monoclinic HfO2 in P21/c, Mg on Hf's site next to N on O's site, charge 0, spin 1/2, on the O site with 3 Hf at a mean 2.08 Å, about C1 symmetry, nucleus: O with 3 Hf at 2.03 to 2.12 Å, 2.63 Å from the atom with the most spin / PBEsol on HSE06 geometries / Fermi contact hyperfine coupling a_iso of ¹⁷O -12.6 MHz / ¹⁷O anisotropic HFCC A_aniso (A∥ = A_iso + 2A_aniso) -7.88 MHz / ¹⁷O quadrupole coupling constant -0.53 MHz / net unpaired spin inside the atomic Voronoi polyhedron 0.050 electrons
Ru(0001), with a full layer of H in fcc hollows, C atom (bonded to 2 H, C and Si) of intact adsorbed (3-aminopropyl)triethoxysilane, coverage 0.63 per nm² / PBEsol ΔSCF on r²SCAN+rVV10 geometries (remark: its lab check passed, but had no case like this; at best metastable, as a reacted form is lower; the hole is probably overscreened in this small cell) / C 1s BE (vs. EF, one-point calibration to experiment) 284.63 eV
the aqueous conversion of [RuO2(C6H6O7)(H2O)] (trigonal bipyramidal, triplet, ligand bound by 1 alcohol O and 1 carboxyl O, protonated at carboxyl O ×2) to [RuO(C6H6O7)(OH)2(H2O)] (octahedral, singlet, ligand bound by 1 alcohol O and 1 carboxyl O, protonated at carboxyl O ×2), balanced by liquid water; ligand, in any protonation state: citrate / LC-ωPBE-D3(BJ)/SMD//B3LYP-D4 with no outer waters (remark: not checked against measurements) / standard Gibbs energy difference (products − reactants) at 25 °C 36.9 kJ mol⁻¹
wurtzite GaN in P63mc, Cr on Ga's site, charge -1, spin 2, about C3v symmetry, nucleus: N with 3 Ga at 1.89 to 1.91 Å and 1 Cr at 2.10 Å, 2.1 Å from the atom with the most spin, mean of 3 alike / PBEsol on HSE06 geometries / isotropic hyperfine parameter A_iso of ¹⁴N -0.02 MHz / ¹⁴N anisotropic hyperfine constant b (A∥ = a + 2b) -0.34 MHz / ¹⁴N nuclear quadrupole coupling constant -1.42 MHz / net unpaired spin inside the atomic Voronoi polyhedron 0.055 electrons
an As dangling bond (backed by one Al, one Ga and one In) near the interface of Al2O3 on As-terminated In0.5Ga0.5As(001), 1.1 Å into the In0.5Ga0.5As from interface 1, the upper As-terminated (001) face of In0.5Ga0.5As against Al2O3, total charge 0, reaction: As-H + H′2 → As-H′ + HH′ / r2SCAN (remark: one path at one site in one model; an end point may not be fully relaxed; more than one step, with one saddle converged; not checked against measurements) / activation barrier in the forward direction 0.72 eV
rearranged form of amorphous Si3N4 with NH2 and NH, one impact of a neutral 5 eV O atom, incident along the normal, on a line that passes 1.12 Å from N 4.2 Å below the top and 0.41 Å from Si 5.2 Å below the top, slab at 0 K, depths below the host's highest atom, negative above it / r²SCAN molecular dynamics (remark: the total energy wasn't well conserved; one trajectory, not a mean; a learned potential made the glass) / instantaneous slab kinetic energy (t = 48.8 fs) 0.25 eV / instantaneous slab kinetic energy (t = 56.3 fs) 0.45 eV / instantaneous slab kinetic energy (t = 63.2 fs) 1.64 eV / instantaneous slab kinetic energy (t = 67.4 fs) 2.23 eV / instantaneous slab kinetic energy (t = 121.4 fs) 2.75 eV / instantaneous slab kinetic energy (t = 193.4 fs) 2.68 eV
MFM capacitor at V = 0 (film: Pca21 Hf0.5Zr0.5O2 (001), both electrodes: TiN (111) with Ti termination), 8 cation planes thick, ordered alloy, at +1% biaxial strain, rock-salt TiN strained to fit the film, abrupt single-domain model, polarization counted from cubic fluorite / r²SCAN+rVV10 (remark: not checked against measurements) / electrode ε2 (lower principal value, matched to film, tensile +) 2.2 % / higher principal misfit strain in the electrode fitted to the film (+ tensile, − compressive) 2.5 %
a single Zr adatom at a B step (with a triangular microfacet) of Cu(111) / transition-state theory on r²SCAN+rVV10 (remark: this method missed its lab check on barriers; the adatom is metastable, as it's lower once it enters or rearranges the surface; only a scale, as the barrier is under 3 kT) / terrace hopping rate per path at 25 °C 5.6e+11 s⁻¹ / terrace hopping rate per path at 100 °C 7.1e+11 s⁻¹ / terrace hopping rate per path at 250 °C 9.4e+11 s⁻¹ / terrace hopping rate per path at 400 °C 1.1e+12 s⁻¹
dissociation of adsorbed HCHO into adsorbed CH2 and O on Cl-precovered Ir(111) (7.8 Cl atoms per nm²), 1.03 nm² cell / harmonic transition-state theory on RPBE//rev-vdW-DF2 (remark: the layer rearranges into a higher form than its reference, and a lower one may exist; an adsorbed state may be short-lived; the barrier may be too high, as the path starts above the reactants' lowest state; the search may have missed a lower arrangement of the layer; a lower path, on which other bonds change too, may exist; the reactant is unbound in this method, so this means little) / log10(kf/s⁻¹) at 200 °C -12.9 / log10(kf/s⁻¹) at 300 °C -8.4 / log10(kf/s⁻¹) at 400 °C -5.3
amorphous In-Zn oxide (In:Zn = 2:1), O atom (of a hydroxyl; neighbours Zn at 1.96 Å (which has 4 O), In at 2.18 Å (6 O); H at 0.979 Å; 0.98 Å from the defect) at interstitial H (charge +1; as a hydroxyl; nearest metals Zn at 2.4 Å, Zn at 2.5 Å, In at 2.6 Å, Zn at 2.6 Å and Zn at 3.0 Å), 1 eV broadening, energy scale calibrated to ZnO's measured peak / r²SCAN with a full core hole (remark: not checked against measurements; a learned potential made the glass) / O K-edge XANES peak height (absolute cross section, peak 1 of 3) 1.17 Mb / oxygen K-edge photoabsorption cross section at peak 2 of 3 1.09 Mb / maximum cross-section of the 3rd of 3 peaks in the O K-edge absorption spectrum 1.00 Mb
gaseous WH2F4, name: tetrafluorodihydridotungsten / binary-encounter-Bethe (BEB) theory on G0W0 levels//ωB97X-D3(BJ) (remark: not checked against measurements) / total electron-impact ionization cross section at 12 eV 0.00122 Å² / total electron-impact ionization cross section at 15 eV 0.196 Å² / total electron-impact ionization cross section at 20 eV 1.73 Å² / total electron-impact ionization cross section at 30 eV 4.82 Å² / total electron-impact ionization cross section at 50 eV 7.91 Å² / total electron-impact ionization cross section at 70 eV 9.18 Å²
the aqueous cleavage of the Ge-H bond of GeH(SiH3)2-H (a cluster model of SiGe) by OH⁻ with N(CH3)4⁺, 3 further explicit waters, etchant at 1 mol/L, its parts already together, an alternative to the lowest path found, direct path with no adduct / PBE0-D3(BJ)/SMD//B3LYP-D4 (remark: this method missed its lab check; ωB97M-V's barriers for Ge and SiGe are far above those from measured etch rates) / Gibbs free energy of activation ΔG‡ at 25 °C for the greatest climb from the reactants or any previously reached minimum 119.6 kJ mol⁻¹
non-crystalline Ga-Zn oxide of metal composition Ga:Zn = 1:5, O atom (bonded to 4 Zn at 1.92 to 2.08 Å), defect-free, quenched sample 5 / r²SCAN with semicore states (remark: such values missed their lab check; a learned potential made the glass) / oxygen-17 quadrupolar coupling C_Q 2.30 MHz
perovskite SrZrO3 with 2 Nb substituting for Zr and 1 Sr vacancy per 8 formula units, lowest arrangement found, stress-free, space group P1, pseudocubic axes a ≤ b ≤ c / PBEsol (remark: the same calculation in PBEsol on the r2SCAN+rVV10 structure missed its lab check) / optical dielectric constant along the a axis 4.87 / ε∞ (E ∥ b) 4.85 / ε^∞_cc 4.92
InGaZnO4 in P2/m, vacancy–tungsten complex (VGa–WIn), with its cations ordered, on the In site with 6 O neighbours at a mean 2.19 Å, net spin 0 μB at charge 0 and 1 μB at charge -1, in a metastable form at charge 0 / DD-r²SCAN (remark: the same atoms are lower as another defect) / ΔQ (0/-1) 4.35 amu^½ Å / maximum displacement of any atom between the q = 0 and q = -1 geometries 0.39 angstrom
non-crystalline In-Zn oxide of metal composition In:Zn = 5:1, In atom (with a share of the trapped electrons; neighbours O at 2.10, 2.17 and 2.24 Å; nearest metal In at 2.78 Å; 3.39 Å from the defect) at an O vacancy holding one H (charge -1; as H on metal; the missing O was bonded to 3 In; nearest metals In at 1.9 Å, In at 2.0 Å, In at 3.4 Å, In at 3.5 Å and Zn at 3.5 Å) / r2SCAN (remark: a learned potential made the glass; it may ionize in a larger cell; metals trap two of the electrons, and in HSE06 such forms are almost never as stable as charge +1) / s-electron gain inside the atomic sphere vs. the same atom with no defect 0.24
an O vacancy in amorphous Sn-Zn oxide (Sn:Zn = 1:2) / HSE06 (relaxed in HSE06) (remark: a learned potential made the glass; probably too shallow; leaves out levels buried in the valence band; some of its traps are shallow in r2SCAN, and may ionise in a larger cell) / standard deviation over sites of the occupied Kohn-Sham defect level, charge 0 0.25 eV
monoclinic ZrO2 in P21/c, Ta on Zr's site next to interstitial H, in its lowest form at each charge / HSE06 (remark: not checked against measurements) / (0/1-) charge transition level above the VBM 4.95 eV / pressure coefficient of the (0/-1) transition level relative to the valence band maximum 15 meV/GPa / pressure coefficient of EC − ε(0/-1) -19 meV/GPa
HfZrO4 in Pc, gold-for-hafnium substitution (AuHf), polar orthorhombic phase, Hf and Zr in alternate (001) planes, charge -2, spin 1/2, about C1 symmetry / r²SCAN on HSE06 geometries / sum of Au atomic spin populations 0.53 electrons / sum of Hf atomic spin populations 0.01 electrons / sum of O atomic spin populations 0.44 electrons / sum of Zr atomic spin populations 0.01 electrons
Si3H8* → SiH3SiHSiH3* + H* on the Si-terminated TaSi2(10-12) surface with 3.9 N(CH3)2/nm² preadsorbed, 1.53 nm² cell / harmonic transition-state theory on rev-vdW-DF2 (remark: this method missed its lab check on clean surfaces' barriers; the saddle has no imaginary mode on a rigid slab; the layer rearranges into a higher form than its reference, and a lower one may exist; the saddle is mainly another motion than the bond's breaking) / log10 of the probability of reaction per impinging gas molecule at 300 °C, provided the layer does not block it -10.2
zero-bias MIM junction of FE ZrO2(001) (Pca2_1) with W(110) on both sides, 10 cation planes thick, bcc W strained to fit the film, abrupt single-domain model, polarization counted from cubic fluorite / RPBE on r²SCAN+rVV10 geometries (remark: the same calculation in r2SCAN+rVV10 missed its lab check; includes any change in the interface's bonding) / switching-induced shift of the electron injection barrier (P away from minus toward the electrode) -0.28 eV
splitting of SiClCH2CHCH2* into CH2CHCH2* + SiCl* on the mixed cobalt/silicon-terminated CoSi2(110) surface / harmonic transition-state theory on rev-vdW-DF2 (remark: this method missed its lab check on barriers; the surface itself rearranges) / log10(kf/s⁻¹) at 200 °C 1.9 / log10(kf/s⁻¹) at 300 °C 3.9 / log10(kf/s⁻¹) at 400 °C 5.3
VN in P-6m2, rhodium interstitial defect (Rh_i) / PBEsol on r²SCAN geometries (remark: not checked against measurements) / E_sol(Rh) vs. bulk Rh 12.48 eV
the gas-phase protolysis Hf(N(CH3)2)3Cp + N2H4 → Hf(N(CH3)2)3(NH2NH) + CpH / transition-state theory with Eckart tunneling on r²SCAN-D4//ωB97X-D3(BJ) (remark: the same calculation in ωB97M-V missed its lab check on rates) / base-10 logarithm of the limiting high-pressure rate constant k∞ in cm³ molecule⁻¹ s⁻¹ at 100 °C -23.4 / base-10 logarithm of the limiting high-pressure rate constant k∞ in cm³ molecule⁻¹ s⁻¹ at 200 °C -21.7 / base-10 logarithm of the limiting high-pressure rate constant k∞ in cm³ molecule⁻¹ s⁻¹ at 300 °C -20.5 / base-10 logarithm of the limiting high-pressure rate constant k∞ in cm³ molecule⁻¹ s⁻¹ at 400 °C -19.7